Computed values

PBEsol gives GeNi2Zn [Fm-3m] (at 6 GPa) a density of states within about 0.2 eV of the Fermi level of 0.445 states/eV per atom and a mean Fermi velocity of 6.731 10⁵ m/s.